Computed values

At the optB88-vdW//r2SCAN+rVV10 level, H2 adsorbed on a full inhibitor layer of benzenethiol (bound by PhSH → C6H5* + S* + ½ H2; 2.0 per nm²) on clean (110) surface of molybdenum (lateral cell area: 1.54 nm²) (remark: r2SCAN+rVV10 missed its lab check on layers' densities and losses) shows an E_ads of the molecule (negative = bound) of -0.09 eV.

At the r2SCAN+rVV10 level, MoO2Cl2 adsorbed on a full inhibitor layer of hexanethiol (bound by HexSH → C6H13S* + ½ H2; 5.6 per nm²), less one molecule per cell, on pristine (100) surface of TiN (lateral cell area: 1.78 nm²) (remark: not checked against measurements) shows an E_ads of the molecule (negative = bound) of -3.37 eV.

According to HSE06-D3(BJ)//r2SCAN+rVV10, tricarbonyl(trimethylenemethane)ruthenium adsorbed on a full inhibitor layer of (dimethylamino)trimethylsilane (bound by SiMe3(NMe2) + H* → SiC3H9* + C2H7N; 2.8 per nm²), less one molecule per cell, on amorphous SiO2 with 4.1 OH/nm² (lateral cell area: 1.45 nm²) (remark: not checked against measurements; one patch of a glass that a learned potential made; the slab has a lower form) has an E_ads of the molecule (negative = bound) of -0.64 eV.

According to optB88-vdW//r2SCAN+rVV10, MoO2Cl2 adsorbed on a full inhibitor layer of 2,2,6,6-tetramethyl-3,5-heptanedione (enol) (bound by Hthd + OH* → C11H19O2* + H2O; 1.8 per nm²), less one molecule per cell, on amorphous Al2O3 with 7.2 OH per nm² (1.11 nm² cell) (remark: not checked against measurements; one patch of a glass that a learned potential made; the slab has a lower form) has an E_ads of the molecule (negative = bound) of -1.71 eV.

According to r2SCAN+rVV10, tris(acetylacetonato)ruthenium adsorbed on β-Si3N4(0001) with mixed OH/NH termination (6.0 and 6.0 groups per nm², respectively) (lateral cell area: 1.50 nm²) (remark: not checked against measurements; a lower, reacted state exists; the slab has a lower form) has an E_ads of the molecule (negative = bound) of -0.98 eV.

According to rev-vdW-DF2//r2SCAN+rVV10, HfCl4 adsorbed on clean (110) surface of tantalum (lateral cell area: 1.23 nm²) (remark: this method missed its lab check on desorption) has an E_ads of the molecule (negative = bound) of -2.74 eV.

According to optB88-vdW//r2SCAN+rVV10, tricarbonyl(cycloheptatriene)molybdenum adsorbed on a full inhibitor layer of aniline (bound by aniline → C6H6N* + ½ H2; 2.0 per nm²), less one molecule per cell, on clean (110) surface of tungsten (lateral cell area: 1.48 nm²) (remark: not checked against measurements; the adsorbed molecule has taken so much charge that it has all but reacted) has an E_ads of the molecule (negative = bound) of -4.83 eV.

At the optB88-vdW//r2SCAN+rVV10 level, tetrakis(dimethylamido)hafnium adsorbed on a full inhibitor layer of trichloro(propyl)silane (bound by Si(nPr)Cl3 → SiC3H7Cl* + 2 Cl*; 1.3 per nm²) on clean (0001) surface of ruthenium (lateral cell area: 1.57 nm²) (remark: not checked against measurements; the inhibitors move aside, over an unknown barrier) shows an E_ads of the molecule (negative = bound) of -1.60 eV.

At the optB88-vdW//r2SCAN+rVV10 level, (cyclopentadienyl)tris(dimethylamido)hafnium adsorbed on a full inhibitor layer of benzenethiol (bound by PhSH → C6H5S* + ½ H2; 5.4 per nm²) on clean (111) surface of copper (lateral cell area: 1.48 nm²) (remark: not checked against measurements) shows an E_ads of the molecule (negative = bound) of -0.90 eV.

At the optB88-vdW//r2SCAN+rVV10 level, bis(ethylcyclopentadienyl)ruthenium adsorbed on a full inhibitor layer of trimethoxy(propyl)silane (bound by Si(nPr)(OMe)3 + H* → SiC5H13O2* + CH4O; 2.0 per nm²), less one molecule per cell, on amorphous WO3 with 4.1 OH/nm² (model of the native oxide on W) (lateral cell area: 1.46 nm²) (remark: not checked against measurements; one patch of a glass that a learned potential made) shows an E_ads of the molecule (negative = bound) of -1.40 eV.

At the optB88-vdW//r2SCAN+rVV10 level, H2 adsorbed on amorphous MoO3 with 4.1 OH per nm² (a model of molybdenum's native oxide), carrying the product of Mo(CO)6 → Mo(CO)5* + CO (lateral cell area: 1.46 nm²) (remark: not checked against measurements; one patch of a glass that a learned potential made; the precursor's own reaction is doubtful) shows an E_ads of the molecule (negative = bound) of -0.15 eV.

According to ωB97M-V//r2SCAN+rVV10, tricarbonyl(trimethylenemethane)ruthenium adsorbed on AlN(0001), with NH2 on three in four of the top Al atoms and NH3 on the rest (1.00 nm² cell) (remark: not checked against measurements; the polar slab has an unscreened field) has an E_ads of the molecule (negative = bound) of -0.55 eV.

According to ωB97M-V//r2SCAN+rVV10, HfI4 adsorbed on amorphous TiO2 with 4.1 OH/nm² (lateral cell area: 1.46 nm²) (remark: not checked against measurements; one patch of a glass that a learned potential made) has an E_ads of the molecule (negative = bound) of -2.44 eV.

According to HSE06-D3(BJ)//r2SCAN+rVV10, MoO2Cl2 adsorbed on a full inhibitor layer of (dimethylamino)trimethylsilane (bound by SiMe3(NMe2) + H* → SiC3H9* + C2H7N; 2.5 per nm²) on amorphous Si2N2O surface terminated with 1.7 NH2, 3.4 OH and 3.4 NH groups per nm² (lateral cell area: 1.18 nm²) (remark: not checked against measurements; one patch of a glass that a learned potential made; the slab has a lower form) has an E_ads of the molecule (negative = bound) of -0.56 eV.

According to ωB97M-V//r2SCAN+rVV10, (cyclopentadienyl)tris(dimethylamido)hafnium adsorbed on a full inhibitor layer of bis(dimethylamino)dimethylsilane (bound by SiMe2(NMe2)2 + H* → SiC4H12N* + C2H7N; 1.7 per nm²) on amorphous HfO2 with 6.7 OH/nm² (lateral cell area: 1.19 nm²) (remark: not checked against measurements; one patch of a glass that a learned potential made) has an E_ads of the molecule (negative = bound) of -0.93 eV.

At the RPBE//r2SCAN+rVV10 level, MoF6 adsorbed on bare Pt(111) (1.07 nm² cell) (remark: not checked against measurements; a structure isn't fully relaxed; its electronic state is in doubt) shows an E_ads of the molecule (negative = bound) of 0.33 eV.

According to r2SCAN+rVV10, methoxo(methyl)bis(methylcyclopentadienyl)hafnium adsorbed on Cu2O(100) with a bridging OH density of 5.6 nm⁻², as a model of the native oxide on Cu (lateral cell area: 1.43 nm²) (remark: not checked against measurements) has an E_ads of the molecule (negative = bound) of -1.23 eV.

At the HSE06-D3(BJ)//r2SCAN+rVV10 level, H2 adsorbed on Si(100)-(2×1), with one H on each dimer atom, carrying the product of Si-H* + RuCpEt(CO)2 → Si-RuEt(CO)2* + CpH (lateral cell area: 1.18 nm²) (remark: not checked against measurements; includes a rearrangement of the surface) shows an E_ads of the molecule (negative = bound) of -0.74 eV.

According to optB88-vdW//r2SCAN+rVV10, methoxo(methyl)bis(methylcyclopentadienyl)hafnium adsorbed on hydroxylated m-ZrO2(-111) with 4.5 × 10¹⁴ bridging OH/cm² (lateral cell area: 1.33 nm²) (remark: not checked against measurements; includes a rearrangement of the surface) has an E_ads of the molecule (negative = bound) of -1.61 eV.